## ScSiGeTaO8 (I-4m2), +2.4% biaxial strain in the (001) plane, other dimensions held
r2SCAN+rVV10 results
electron effective mass m*: 2.32 mₑ

## Cd5HgSTe5 (Pmm2)
HSE results
ΔE_f: -0.54 eV per atom

## K2NaUBr6 (Fm-3m)
PBEsol+U results
magnetic moment: 0.30 μB per atom

## HfPtO4 (Cmmm)
GW (G₀W₀@r2SCAN) results
calculated lowest direct bandgap: 2.178 eV

## Ta2Mn2Cr3Ru (Pmmm), on the lattice of Mn2V2Cr3Ru
GGA-PBEsol results
mean nearest-neighbor separation: 2.451 angstrom
average nearest-neighbor distance at the 14-coordinate Ta site: 2.650 angstrom

## Sc2InSbO6 (R3)
GGA-PBEsol results
incompressibility: 141 GPa

## TiSn4S10 (P-3m1)
rMS-RPBEl results
remark: doubtful: it includes the strain energy of another functional's geometry
ΔE_f: -0.46 eV per atom

## LaCoSi2 (Cmcm)
GGA-PBEsol results
ΔE_f: -0.78 eV per atom